delta′-NbN (P63/mmc)
functional: GGA-PBEsol
electronic density of states near the Fermi level (within about 0.2 eV): 0.199 states/eV per atom
average Fermi velocity: 4.786 10⁵ m/s

monoclinic ordered Sc0.875Al0.125N (P2/m, #10)
functional: PET-OMat-S (machine-learned potential)
min. optical phonon freq. at Γ (imag. as negative): 142.5 1/cm